formula & symmetry & case & theory & remark & result \\
\hline
zinc-blende GeSi & F-43m & Rh on Si's site & r2SCAN with HSE06 band edges & unreliable, as a larger cell changes the relaxation energy greatly & average phonon energy for electron capture in charge state +1 28 meV \\
bare hexagonal La2O3(0001) surface & - & C atom (in C3H9Si; bonded to 3 H and Si; one of 2 alike) of the adsorbed product of the step SiMe3(NMe2) → SiMe3* + NMe2*, coverage 0.83 per nm² & r2SCAN on r2SCAN+rVV10 geometries & the product may have lower forms; a little less sure, as it converged slowly & net Bader charge of the core-ionized carbon atom, core-hole charge included -1.42 e; Bader electrons gained by the adsorbate upon core-hole creation (overestimates the charge transfer) 0.14 \\
reactant complex (RC) for the ligand-exchange reaction Al(C2H5)3 + SiH2Cl2 → Al(C2H5)2Cl + SiH2ClCH2CH3 in the gas phase & - & singlet & PBE0-D3(BJ)//ωB97X-D3(BJ) & not checked against measurements & relative enthalpy ΔH at 298 K (isolated reactants taken as zero) -27.3 kJ mol⁻¹ \\
Zn and Ti co-doped wurtzite GaN (16.7% and 16.7% of cation sites, respectively) & - & (0001) film at 0% biaxial strain, one quasi-random Ga32Zn8Ti8N48 cell & DFT-LDA & not checked against measurements & unit-cell dimension a 3.181 Å; lattice parameter c 5.140 Å \\
gas-phase dissociation CH2tBu⁺ (rearranged) → Me2C=CH2 + CH3⁺ & - & parent molecule: neopentyl radical & ωB97M-V//ωB97X-D3(BJ) & not checked against measurements & ΔE_diss(0 K) 4.20 eV \\
LuPd2Ge & Pnma & r2SCAN structure, axes c < b < a & r2SCAN + Boltzmann transport with a constant mean free path & this method missed its lab check; the bands' parts of the mean Hall coefficient nearly cancel, so unequal scattering could change even its sign & apparent carrier concentration from the magnitude of the mean Hall coefficient at 295 K 1.22 ×10²² cm⁻³; Hall mobility per nm of mean free path at 295 K 1.59 cm²/Vs \\
first transition state in the aqueous cleavage of the Si-O bond of Si(OH)3-OH by HO2⁻ (keeping its O-O bond) & - & 3 further explicit waters, etchant at 1 mol/L, associative path; at this point: Si-O forms & ωB97M-V/SMD//B3LYP-D4 & - & Si–O(leaving group) Wiberg bond index 0.74; charge of the central Si in Knizia's intrinsic atomic orbital scheme 1.89 e; leaving-oxygen IAO charge -0.94 e; Wiberg bond order of the Si–O bond being formed 0.22 \\
a-InGaZnO4 (cooling rate 3 K/ps) & - & O atom (bonded to 3 Ga; 3.73 Å from the defect) at interstitial H (charge -1; as a hydroxyl; nearest metals Ga at 2.4 Å, Zn at 2.5 Å, Ga at 2.5 Å, Zn at 2.7 Å and Zn at 2.8 Å) & r2SCAN meta-GGA & not checked against measurements; a learned potential made the glass; it may ionize in a larger cell; metals trap two of the electrons, and in HSE06 such forms are almost never as stable as charge +1; includes a lasting rearrangement of the glass; without the cell's charged background, about 0.2 eV higher per unit of positive charge; with the core hole its sign may differ & initial-state O 1s core-level binding energy shift relative to the O average in the defect-free film 0.71 eV; initial-state oxygen 1s core-electron binding energy minus that of the same atom without the defect 0.37 eV \\
H-capped silicon (100)-(2×1) surface, one H on each atom of the dimers & - & reaction Ru(chd)(CO)3 → Ru(chd)(CO)2* + CO (Ru(chd)(CO)3 = tricarbonyl(1,3-cyclohexadiene)ruthenium), 1.18 nm² cell, gas at 10 Pa & transition-state theory on ωB97M-V//r2SCAN+rVV10 & r2SCAN+rVV10 missed its lab check on sticking probabilities & Arrhenius parameter Ea for the rate constant from the adsorbed state at 250 °C 1.49 eV; log10 of the first-order rate constant for reaction of the adsorbed species, in s⁻¹, at 250 °C -0.7; log10(k_rev/s⁻¹) at 250 °C 2.0; lg of the reactive collision probability at the surface at 250 °C -13.8 \\
cyclo[CH2CH2CH2CHCH] adsorbed on Si-terminated ZrSi2(021) (axes c < a < b) & - & - & optB88-vdW//rev-vdW-DF2 & the same calculation in rev-vdW-DF2 missed its lab check on binding energies & free energy of adsorption with harmonic vibrational contributions at 200 °C and 10 Pa 0.08 eV; free energy of adsorption with harmonic vibrational contributions at 300 °C and 10 Pa 0.37 eV; free energy of adsorption with harmonic vibrational contributions at 400 °C and 10 Pa 0.65 eV \\
reaction Mo(C6H6)2* → Mo(cyclo[CCHCHCHCHCH])(C6H6)* + H* on Si-terminated tetragonal MoSi2(112) precovered with 15.7 Si per nm² & - & 1.65 nm² cell & optB88-vdW//rev-vdW-DF2 & the same calculation in rev-vdW-DF2 missed its lab check on clean surfaces' barriers; the surface itself rearranges; the layer rearranges into a lower form than its reference; the search may have missed a lower arrangement of the layer; the layer is metastable; the barrier may be too low, as DFT didn't follow the whole path; no saddle, as the path falls straight to the products; the top lies below the separated reactants or products & forward barrier on the proposed reaction coordinate, measured from the adsorbed reactant -0.41 eV; apparent activation energy along the proposed path, relative to the reactant in the gas phase -1.68 eV \\
gaseous Al(CH3CH(CH3)O)(CH3)2 & - & 10 Pa in 100 Pa of N2 & unimolecular rate theory on CCSD(T)//PBE0-D3(BJ) & the same calculation in ωB97M-V missed its lab check on main-group rates & decadic logarithm of the overall unimolecular decomposition rate by single-step reactions, in s⁻¹, at 100 °C -8.1; decadic logarithm of the overall unimolecular decomposition rate by single-step reactions, in s⁻¹, at 200 °C -3.1; decadic logarithm of the overall unimolecular decomposition rate by single-step reactions, in s⁻¹, at 300 °C -0.2; decadic logarithm of the overall unimolecular decomposition rate by single-step reactions, in s⁻¹, at 400 °C 1.8; temperature at which the total single-step unimolecular decomposition rate constant reaches 0.01 s⁻¹ 235 °C \\
O + W system (two neutral atoms in free space) & - & lowest electronic state found, relative to the separate atoms & scalar-relativistic r2SCAN & not checked against measurements & pair interaction energy at an interatomic distance of 0.2 Å 9271.9 eV; pair interaction energy at an interatomic distance of 0.25 Å 5674.3 eV; pair interaction energy at an interatomic distance of 0.3 Å 3680.8 eV; pair interaction energy at an interatomic distance of 0.35 Å 2453.6 eV; pair interaction energy at an interatomic distance of 0.4 Å 1685.1 eV; pair interaction energy at an interatomic distance of 0.45 Å 1193.5 eV \\
amorphous indium gallium zinc oxide with an atomic ratio of In:Ga:Zn = 2:3:1 & - & O atom (neighbours Ga at 1.91 Å (which has 3 O), Zn at 1.95 Å (4 O), In at 2.37 Å (5 O), In at 2.38 Å (5 O); 2.19 Å from the defect) at an O vacancy (charge +1; the missing O was bonded to 2 In and 2 Ga; nearest metals Ga at 1.8 Å, Ga at 2.1 Å, In at 2.2 Å, In at 2.5 Å and Zn at 3.3 Å) & HSE06 on r2SCAN geometries & not checked against measurements; a learned potential made the glass; this form is never the stable one in HSE06 & Fermi contact coupling A_iso of ¹⁷O -106 MHz; smallest-magnitude ¹⁷O A-tensor principal component -92.0 MHz; principal value of A(¹⁷O) with the second-largest magnitude -92.0 MHz; ¹⁷O hyperfine principal value (largest in magnitude) -134 MHz \\
beta-silicon nitride & - & iron atom occupying a silicon lattice site (FeSi), charge -1, 5 unpaired electrons, no free-carrier scattering, 1e20 defects/cm³, averaged over directions & HSE06 (partly with r2SCAN force constants) + T-matrix and Boltzmann transport & the same calculation in r2SCAN missed its lab check on dopants that give free carriers; leaves out scattering by the defect's spin or reorientation; this method makes the pure crystal's conductivity far too high & lattice thermal conductivity at room temperature with defect scattering from the mass difference only 150 W/m·K \\
isolated SnO2(100) slab of 8 cation planes built from the α-PbO2-like Pbcn phase & - & indexed on a 4.7 × 5.7 × 5.2 Å cell, bare & LDA on r2SCAN+rVV10 geometries & not checked against measurements & surface formation energy (mean of both faces) 1.94 J/m²; excess energy over the rutile-type (P42/mnm) bulk crystal 489.7 meV per cation; bulk transformation energy from rutile (P42/mnm) to the polymorph from which the slab was cut 36.8 meV per cation; absolute electrostatic potential energy difference between the vacuum regions on either side of the slab 0.00 eV \\
HfO2, polar orthorhombic phase (Pca21) & - & (101) film at +2% biaxial strain, uniform polarization reversal with the polar and spacer layers swapping roles & DFT-LDA & the same calculation in r2SCAN+rVV10 missed its lab check; another path to the same state is lower; real films switch at far lower fields & ideal coercive field from the steepest point of the switching energy profile, forward 21.6 MV/cm; intrinsic Ec from the steepest slope of the path (backward) 21.6 MV/cm \\
α-cristobalite SiO2(101) surface with 4.9 single silanol groups per nm² & - & Cl atom (in ClF2; bonded to 2 F, and to O of the surface) of reacted ClF3 (split into ClF2HO (with OH from the slab, with no bond to the surface) and F (on Si)), coverage 0.61 per nm² & r2SCAN ΔSCF on r2SCAN+rVV10 geometries & not checked against measurements; other products may be lower; less sure, as electrons probably drifted into a level that the hole pulls down & XPS chemical shift of Cl 2p3/2 vs. Cl bonded to 3 F in ClF3(g) -2.32 eV; final-state contribution to the Cl 2p3/2 core-level shift relative to Cl bonded to 3 F in gas-phase ClF3 -1.16 eV \\
TaCl5 + Si2H6 → TaHCl4 + SiH3SiH2Cl (gas-phase ligand exchange) & - & - & CCSD(T)//ωB97X-D3(BJ) & not checked against measurements & enthalpy of reaction at 298 K 36.7 kJ mol⁻¹ \\
rutile cell of 8 TiO2 formula units with 1 Ti replaced with Bi and 1 H inserted interstitially & - & lowest arrangement found, stress-free, space group P1, the ideal rutile cell's axes a ≤ b & DFT-LDA & not checked against measurements & length of lattice vector a 4.601 Å; lattice parameter b 4.779 Å; c 3.006 Å; formula unit volume Vfu 32.99 Å^3; maximum lattice angle deviation from 90° 3.4 deg \\
reactant complex of the gas-phase reaction MoCl5 + cyclo[NHSiH2NHSiH2] → Mo(cyclo[NSiH2NHSiH2])Cl4 + HCl & - & doublet; second reactant: a molecular model of a silazane ring of two Si; surface modeled: silicon nitride & ωB97X-D3(BJ) & - & Mo–Cl distance (bond broken in the reaction) 2.30 Å; Mayer bond order for the molybdenum–chlorine bond that undergoes cleavage in the reaction 1.11; H–N distance (bond broken in the reaction) 1.02 Å; Mayer bond order for the hydrogen–nitrogen bond that undergoes cleavage in the reaction 0.88; Mo–N distance (bond formed in the reaction) 2.22 Å; molybdenum-nitrogen bond order from Mayer analysis for the bond that the reaction forms 0.47 \\
gaseous BiOF & - & name: fluorooxobismuth & ωB97M-V//ωB97X-D3(BJ) & - & cation relaxation energy (E_relaxed − E_neutral geometry) -0.42 eV; change in anion energy upon geometry optimization from the neutral structure -0.16 eV \\
clean Cu(111) & - & reaction HfCp(NMe2)3 → C11H22HfN3* + H* (by C-H scission; HfCp(NMe2)3 = (cyclopentadienyl)tris(dimethylamido)hafnium) at a full inhibitor layer of pyrrole (bound by pyrrole → C4H4N* + ½ H2; 4.0 per nm²), 1.48 nm² cell, gas at 10 Pa & transition-state theory on rev-vdW-DF2//r2SCAN+rVV10 & not checked against measurements; an unconfirmed saddle; the inhibitors move aside, over an unknown barrier; with estimated vibrations & Arrhenius parameter Ea for the rate constant from the adsorbed state at 250 °C 0.97 eV; log10 of the first-order rate constant for reaction of the adsorbed species, in s⁻¹, at 250 °C 3.4; lg of the reactive collision probability at the surface at 250 °C -8.8 \\
gas-phase MnI(CO)⁺ production via e⁻ + MnI(CO)2 → MnI(CO)⁺ + CO + 2e⁻ & - & - & PBE0-D3(BJ)//ωB97X-D3(BJ) & not checked against measurements & 0 K thermochemical threshold energy 7.93 eV \\
carbon & Fd-3m, no. 227 & silicon at a substitutional site (SiC), neutral, 1e20 defects/cm³ & HSE06 (partly with r2SCAN force constants) + T-matrix and Boltzmann transport & the same calculation in r2SCAN missed its lab check & mean phonon-defect scattering rate at 4 THz (force-constant perturbation only) 0.071 ns⁻¹; mean phonon-defect scattering rate at 6 THz (force-constant perturbation only) 0.37 ns⁻¹; mean phonon-defect scattering rate at 8 THz (force-constant perturbation only) 1.3 ns⁻¹; mean phonon-defect scattering rate at 12 THz (force-constant perturbation only) 7.9 ns⁻¹; mean phonon-defect scattering rate at 16 THz (force-constant perturbation only) 61 ns⁻¹; mean phonon-defect scattering rate at 24 THz (force-constant perturbation only) 71 ns⁻¹ \\
amorphous Ga2O3 & - & O atom (bonded to 3 Ga; 3.58 Å from the defect) at an O vacancy (charge +2; the missing O was bonded to 3 Ga; nearest metals Ga at 1.7 Å, Ga at 2.0 Å, Ga at 2.0 Å, Ga at 3.0 Å and Ga at 3.5 Å) & HSE06 on r2SCAN geometries & such values missed their lab check; a learned potential made the glass; includes a lasting rearrangement of the glass & ¹⁷O QCC (C_Q) 4.49 MHz \\
first transition state in the aqueous cleavage of the Si-O bond of Si(OSi(OH)3)2(OH)-OSi(OH)3 (a cluster model of SiO2) by OH⁻ & - & 3 further explicit waters, etchant at 1 mol/L, associative path; at this point: Si-O forms & B3LYP-D4/C-PCM & - & Si-O bond distance (bond to the leaving group) 1.639 Å; magnitude of the imaginary frequency ν‡ 114 cm^-1; silicon–oxygen separation along the forming bond 2.269 Å; forming bond–leaving group bond angle 81 deg \\
interstitial H in a non-crystalline In-Ga-Zn mixed oxide (In:Ga:Zn = 2:1:1 by moles of metal) & - & mean over 4 sites with 1 In + 1 Ga + 1 Zn around the hydroxyl's O & HSE06 hybrid DFT & a learned potential made the glass; not checked against measurements & lowest barrier for a single proton hop to another O in the +1 charge state 0.73 eV \\
amorphous In-Ga-Zn oxide (In:Ga:Zn = 5:1:3) & - & Zn atom (bonded to 4 O; 3.37 Å from the defect) at interstitial H (charge -1; as a hydroxyl; nearest metals Ga at 2.4 Å, Ga at 2.5 Å, In at 2.6 Å, Zn at 3.0 Å and In at 3.1 Å) & LAK on r2SCAN geometries & such values missed their lab check; a learned potential made the glass; it may ionize in a larger cell; metals trap two of the electrons, and in HSE06 such forms are almost never as stable as charge +1; includes a lasting rearrangement of the glass & ⁶⁷Zn quadrupolar coupling constant C_Q 15.5 MHz \\
bcc Mo(111) roughened by a half-monolayer strip of its own atoms between two straight steps & - & steps about 11.6 Å apart, 103 Å² surface cell & r2SCAN + Boltzmann transport & this method missed its lab check & 1 − p, with p the Fuchs specularity parameter (0 for specular reflection) 0.841; surface-scattering contribution to the resistivity–thickness product per surface, thick-film limit, averaged over current directions 9.71 μΩ cm nm; product of film thickness and extra resistivity from each surface of a thick film, in the [10-1] direction along the step edges 9.75 μΩ cm nm; surface-scattering resistivity × thickness per surface of a thick film, for transport across the steps along [1-21] 9.67 μΩ cm nm \\
the reaction cyclo[CCH(O)CHCHCH]* + O* → cyclo[CCCH(O)CHCH]* + OH* on Ru(10-15) & - & - & RPBE//rev-vdW-DF2 & not checked against measurements & surface reaction energy ΔE, each adsorbate in its own cell 0.14 eV \\
bare NiAl(110) surface & - & surface Ni atom (bonded to H, 6 Al and 4 Ni, and to Si of the adsorbate; level with the adsorbate-free surface's top heavy atom; one of 2 alike) beside intact adsorbed SiH3(NiPr2), coverage 1.08 per nm² & r2SCAN on r2SCAN+rVV10 geometries & partly dissociated, with a bond stretched by over 18% & Bader effective charge of nickel in the ground state -1.34 e; net Bader charge of the core-ionized nickel atom, core-hole charge included -0.56 e; difference between the highest and lowest initial-state Ni 2p3/2 shifts of like atoms 0.11 eV \\